MgO2 in Pa-3, -3% biaxial strain in the (001) plane / SevenNet-0 (machine-learned potential) (remark: without LO-TO splitting) / ω_max(Γ) 735 cm-1
Mg3Cd2ZnSe6 in P3m1 / DFT-PBEsol (remark: without LO-TO splitting) / ω_max(Γ) 313 cm-1
RuAu3 in Pm-3m / DFT (LDA) (remark: without LO-TO splitting) / ω_max(Γ) 180 cm-1
NaSrInF₆ (sodium strontium indium fluoride) in #149, at 5 GPa / DFT-PBEsol (remark: without LO-TO splitting) / ω_max(Γ) 517 cm-1
AlAs₃Ga₅P₃ in #156 / PET-MAD-S 1.6 (machine-learned potential) (remark: without LO-TO splitting) / ω_max(Γ) 445 cm-1
Al₃InP₂Sb₂ in #8 / DFT (r2SCAN) (remark: without LO-TO splitting) / ω_max(Γ) 425 cm-1
CGe₇ in #38, +1.6% biaxial strain in the (001) plane, other dimensions held / DFT (r2SCAN) (remark: without LO-TO splitting) / ω_max(Γ) 513 cm-1
I₄In₂Se in #139 / DFT (LDA) (remark: without LO-TO splitting) / ω_max(Γ) 150 cm-1
CGe₃ in #160 / DFT-PBEsol (remark: without LO-TO splitting) / ω_max(Γ) 616 cm-1
RhNi₃ intermetallic in #139 / PET-OMat-S (machine-learned potential) (remark: without LO-TO splitting) / ω_max(Γ) 262 cm-1
TiPdS₂ (titanium palladium sulfide) in #187 / hybrid DFT (HSE06) (remark: without LO-TO splitting) / ω_max(Γ) 483 cm-1
Ba₄Pd₄SeTe₃ in #44 / PET-OMat-S (machine-learned potential) (remark: without LO-TO splitting) / ω_max(Γ) 151 cm-1